Calculated properties

compound & symmetry & case & theory & remark & result \\
\hline
(010)-oriented Ge1 Sn1 Te2 surface & Cm, no. 8 & 6.4 Å thick film & DFT (LDA) & doubtful: it includes the strain energy of another functional's geometry & surface energy per unit area 0.6 J/m^2 \\
(010)-oriented Mg3 S1 Se2 surface & Cmc2$_1$, no. 36 & 3.6 Å thick film & DFT-PBEsol & - & calculated E$_g$ (direct) 3.296 eV \\
(11$\bar{2}$0)-oriented CuPt-ordered AlGaAs$_2$ surface & - & 4.0 Å thick film & HSE06@PBE & - & EA 3.4 eV \\
Cd1 Pb2 S2 Se1 & P$\bar{3}$m1, no. 164 & - & DFT-PBE & - & calculated widest DOS gap near the Fermi level E$_F$ 0.593 eV; calculated energy separation between the highest filled and lowest empty states 0.593 eV \\